Computed values

[DFT-r2SCAN] zinc-blende GaAs in F-43m, O on As's site, net spin 1 μB at charge 0 and 0 μB at charge -1 (remark: one charge is never the lowest (negative U); one vibration describes it poorly; such values missed their lab check): effective phonon energy (charge 0, along the 0/-1 configuration coordinate) = 14 meV, Huang Rhys factor (charge -1, from the geometry of charge 0) = 25, effective phonon energy (charge -1, along the 0/-1 configuration coordinate) = 18 meV
[HISS] hexagonal GaN, Ca substituting for Ga adjacent to Be substituting for Ga, net magnetization 0 μB (q = 0), 1 μB (q = -1) (remark: one vibration describes it poorly; such values missed their lab check): effective phonon energy (charge 0, along the 0/-1 configuration coordinate) = 60 meV, effective phonon energy (charge -1, along the 0/-1 configuration coordinate) = 59 meV